Computed values

We ran r2SCAN meta-GGA on rhombohedral CoCuAl3 (No. 160) and found that its density of states within about 0.2 eV of the Fermi level is 0.380 states/eV per atom, its spin polarisation near the Fermi level is -26.82 % and its largest spin moment on one atom is 1.717 μB. We ran HSE06 hybrid DFT on the (100) surface of tetragonal BaCaPb (No. 129) (10.5 Å thin film) and found that its theoretical smallest direct gap is 0.436 eV.